First-principles data

formula  space group  theory  result  lab value
HfMnSb2  P-3m1  DFT-r2SCAN  anisotropy field in r2SCAN -16.2 T; magnetic hardness κ in r2SCAN 0.00; bound on the energy product in r2SCAN 0 kJ/m³; magnetisation μ0M in r2SCAN 0.53 T  -
UCu2Ge2  I4/mmm  DFT-r2SCAN  volume 17 Å³ per atom  -
CaBePCl  P-3m1  DFT-r2SCAN  density 2.35 g/cm³; energy above competing phases 36 meV/atom; cohesive energy 4.17 eV/atom  -
Na2WTcO6  P21/m  DFT-r2SCAN  density 6.27 g/cm³; energy above competing phases 19 meV/atom; cohesive energy 5.46 eV/atom  -
CsK2Sb  Fm-3m  HSE06 with spin-orbit coupling  calculated band gap 1.6 eV  band gap 1.0 eV
NaAgCl2  R-3m  DFT-r2SCAN  formation energy -1.4 eV per atom  -
tetragonal double perovskite Cs2AgAuCl6  -  r²SCAN+rVV10  formation energy -1.4 eV per atom  -
Ca2TaVO6  P2_1/m  r²SCAN+U  volume 12 Å³ per atom  -
Sc2VW2C5  P-6m2  DFT-r2SCAN  formation energy -0.5 eV per atom  -
CaIrAl4Si2  P4/mmm  DFT-r2SCAN  shear modulus 58.8 GPa; Young's modulus 148 GPa  -
CsFeO2  Fd-3m  DFT-HSE06  formation energy -1.7 eV per atom  -
Na3Ga2Sn2Bi  Cmcm  r²SCAN+rVV10  volume 26 Å³ per atom  -